| Compound | Theory | Remark | Reaction threshold energy from thermochemistry at 0 K [eV] |
|---|---|---|---|
| the gas-phase dissociative electron attachment e⁻ + AsH2(OEt) → AsH2⁻ + OEt | CCSD(T)//ωB97X-D3(BJ) | not checked against measurements; a structure keeps a stray imaginary mode | 1.66 |
| the gas-phase dissociative electron attachment e⁻ + GeH2Ph → GeH2⁻ + Ph | CCSD(T)//ωB97X-D3(BJ) | not checked against measurements | 1.61 |